formula; symmetry; theory; CIE 1976 lightness; CIELAB a*; b* value; chroma C*
Y2SnTe; R-3m; r2SCAN+rVV10; 68; 0.00; 3; 3